First-principles data

| formula | space group | functional | remark | energy of mixing from Cs2ThI6 and Cs2ThBr6 in the Fm-3m structure [meV/atom] |
|---|---|---|---|---|
| Cs2ThI2Br4 | I4/mmm, no. 139 | DFT-PBEsol | doubtful: the cell and its end members may not have kept one structure | 2.919 |
| Cs2ThI4Br2 | I4/mmm, no. 139 | DFT-PBEsol | doubtful: the cell and its end members may not have kept one structure | 1.692 |